r²SCAN+rVV10//rev-vdW-DF2 run on reaction 50/3 CuAl2(s) + [Cu(Me-amd)]2(g) → 8/3 Al4C3(s) + 56/3 CuAl(s) + 4 AlN(s) + 9 H2(g), Me-amd: N,N'-dimethylacetamidinate (remark: this method missed its lab check, putting depositions too far uphill) finished: reaction free energy with each gas at 1 bar (200 °C) = -22.50 eV, reaction free energy with each gas at 1 bar (300 °C) = -23.11 eV, reaction free energy with each gas at 1 bar (400 °C) = -23.74 eV